Calculated properties

At the DFT-HSE06 level, Hf24ZrSi7O64 [P-42m] shows a theoretical band gap with SOC of 6.26 eV.
At the DFT-r2SCAN level, Zr4ON3 [Cmmm] shows a K_0 of 239 GPa.
According to r²SCAN, from the Fermi surface, γ2-Mn₅Al₈ has a mean plasma energy ħω_p of 1.61 eV.
At the DFT-r2SCAN level, the Heᵢ defect in Gd₂MgIrO₆ [P2₁/c, No. 14] shows a Δμ_tot of the cell upon incorporation of a single He atom of 0.00 Bohr magnetons.
According to DFT-r2SCAN, the (1 0 0) surface of Y₇Te₂ [Pnma, No. 62] has a CH₄ adsorption energy ΔE_ads in the molecular state from r2SCAN of -0.13 eV.
At the DFT-r2SCAN level, the (1 0 0) surface of Ti₄C₃N [Pm3̄m, No. 221] (remark: on the Ti2CN side of (100), N next to Ti, H to C and Ti) shows a NH₃ dissociation barrier relative to the adsorbed molecule at the r2SCAN level of 1.03 eV, a NH₃ dissociation barrier starting from the gas-phase molecule at the r2SCAN level of 0.34 eV and an energy of the NH₃ dissociation transition state with the r2SCAN functional of 0.336 eV.
At the DFT-HSE06 level, hexagonal Mg₃BN₃ shows a theoretical smallest direct gap of 2.53 eV.
At the r²SCAN+rVV10 level, orthorhombic PdS₂ [Pbca, No. 61] shows a formation energy of a surface S vacancy of 2.17 eV.